At the RPBE on r2SCAN geometries level, Ag on Si's site in Ni2Si (Pnma) (remark: not checked against measurements) shows a defect formation energy of dissolved Ag, chemical potentials fixed by bulk Ag and bulk Si of 2.29 eV. At the r2SCAN+rVV10 level, Ge_1 on Rh(110) (remark: not checked against measurements; the slab's magnetism may be an artefact) shows an energy change on adsorbing an isolated atom on the surface (negative if bound) of -5.991 eV. At the HSE06 level, interstitial H near the interface of pseudomorphic In0.5Ga0.5As on InP(001) (8.9 Å into the In0.5Ga0.5As from interface 1, bonded to 1 As at charge +1, bonded to 1 Ga at charge -1) (remark: one site in one model; shallow levels aren't counted) shows a lowest-energy charge state over the entire In0.5Ga0.5As bandgap of 1 e. According to ωB97X-D3(BJ), the product complex of the gas-phase ligand exchange Zr(CH3)Cl3 + Al(CH3)3 → Zr(CH3)2Cl2 + Al(CH3)2Cl (singlet) has a d(Al–Cl) for the bond formed by the reaction of 2.25 Å and an Al-Cl Mayer bond order (bond formed by the reaction) of 0.70. At the r2SCAN+rVV10 level, the band of the antisymmetric N-H stretch of weakly hydrogen-bonded NH2 bonded to Hf and Si (one mode per cell) at the reacting site before the step N-H* + N-HfCl3* → (N)2HfCl2* + HCl (earlier: HfCl4 binds at N-H and loses Cl as HCl) on (0001) surface of β-Si3N4 bearing 6.0 NH2 and 6.0 NH per square nanometer (1.5 nm² per periodic cell) (remark: such values missed their lab check in r2SCAN+rVV10) shows a harmonic frequency ω of 3559 cm-1 and a harmonic wavenumber after deuteration (H → D) of 2623 cm-1. According to ωB97X-D3(BJ), the pre-reaction complex of the gas-phase protolysis Nb(OH)F4 + H2O → Nb(OH)2F3 + HF (singlet spin state) has a niobium–fluorine distance for the bond that the reaction cleaves of 1.88 Å, a Nb-F Mayer bond order (bond broken by the reaction) of 0.89, a hydrogen–oxygen distance for the bond that the reaction cleaves of 0.97 Å, a H-O Mayer bond order (bond broken by the reaction) of 0.95, a d(Nb–O) for the bond formed by the reaction of 2.31 Å and a Nb-O Mayer bond order (bond formed by the reaction) of 0.33. At the r2SCAN level, V_O + H near the interface of a-HfO2 on a-Al2O3 (1.9 Å from interface 1 on the amorphous HfO2 side) (remark: one site in one model; the defect moves or rebonds away from this site; a lower structure may be missing; the passivant doesn't stay bonded at the defect; a nearby site is lower; a lower state of another sort isn't counted; includes a wider rearrangement of the stack; not checked against measurements) shows an E_bind of H (isolated-atom reference, positive = stable against loss of the atom), EF at the amorphous HfO2 VBM of 3.15 eV. At the optB86b-vdW on r2SCAN geometries level, vacancy-mediated migration of Ca in Mo1 P1 (P-6m2) (substitutional on the Mo site, paired with a Mo vacancy, chemical potentials limited by the elemental phases or spontaneous vacancy formation, competing compounds neglected) (remark: the same calculation in r2SCAN missed its lab check; a structure wasn't relaxed in its final electronic state; diffusion in real samples may be far faster) shows an activation energy of diffusion with equilibrium vacancies, Mo-rich of 5.92 eV and an activation energy of diffusion with equilibrium vacancies, P-rich of 4.55 eV.